{"formula": "the reaction AlClI2* → AlI2* + Cl* on Al-terminated D023-ZrAl3(110)", "xc": "rev-vdW-DF2", "Al-Cl distance in the transition state (breaking bond) [Å]": 3.02, "magnitude of the transition state's imaginary frequency (rigid slab) [cm-1]": 68, "net Bader charge on the adsorbate in the transition state [e]": -1.41, "zero-point correction to the forward barrier [eV]": -0.01}